Calculated properties

P-Ti₃AlC, -1.2% equibiaxial strain in (001); PET-MAD-S 1.6 (machine-learned potential); volume per atom: 14 Å^3/atom
Ni₂In [Fd3̄m]; DFT-r2SCAN; a-axis lattice constant: 6.884 Å; density: 9.454 g/cm3; mean nearest-neighbour distance: 2.574 Å
In₂SnBi₂ [C2/m], -0.5% equibiaxial strain in (100); DFT-HSE06; volume per atom: 29 Å^3/atom
TiW₄ [P1̄]; DFT-r2SCAN; volume per atom: 16 Å^3/atom
MgCdSe2 [P-4m2]; DFT-PBEsol; lowest zone-center optical phonon frequency (negative if imaginary): 39.42 cm^-1; relative permittivity ε_r (electronic contribution, averaged over directions): 6.003; n_avg (long-wavelength limit, mean over directions): 2.450
Y₄MnFeZn₂C₂ [I4/mmm]; DFT-r2SCAN (remark: doubtful); formation energy from the elements: -0.4 eV atom⁻¹
In₃Ga₂As₂Bi₃ [R3m], at the lattice parameters of In₃Ga₂As₂Sb₃; DFT-r2SCAN; mean nearest-neighbour distance: 2.608 Å; average of the 4 shortest interatomic distances from the Bi site: 2.745 Å
MoSi₅C₆ [P3m1]; GFN1-xTB (tight binding); compression modulus: 178 GPa
BeMn₃Te₄ [P3m1]; DFT-PBEsol (remark: not the ground state); formation energy from the elements: 0.1 eV atom⁻¹
Ba₂CaO₃ [C2/c], under +2.4% shear between [001] and [010]; DFT-PBEsol; lowest zone-center optical phonon frequency (negative if imaginary): 43.78 cm^-1; relative permittivity ε_r (electronic contribution, averaged over directions): 4.070; n_avg (long-wavelength limit, mean over directions): 2.018
Cd₅HgTe₆ [P31m]; DFT-r2SCAN; lowest zone-center optical phonon frequency (negative if imaginary): 25.21 cm^-1; isotropic average of the lattice thermal conductivity tensor at 300 K: 1.905 W m⁻¹ K⁻¹; lattice thermal conductivity parallel to c (300 K): 2.135 W m⁻¹ K⁻¹; mean κ_lat of the monoisotopic crystal at T = 300 K: 1.913 W m⁻¹ K⁻¹
SbNS₂F₆ [C2/m]; r2SCAN+D3(BJ); lowest zone-center optical phonon frequency (negative if imaginary): 56.49 cm^-1
TiWPtAl5 [Pmm2]; r2SCAN+rVV10; formation energy from the elements: -0.4 eV atom⁻¹
AgScO₂ [P6₃/mmc]; DFT-PBEsol; formation energy from the elements: -2.3 eV atom⁻¹
HfZrSnS₆ [Cm], +1% equibiaxial strain in (001); PET-MAD-S 1.6+D3(BJ) (machine-learned potential); lowest zone-center optical phonon frequency (negative if imaginary): 49.61 cm^-1
NbNiSn [F4̄3m]; DFT (LDA); formation energy from the elements: -0.2 eV atom⁻¹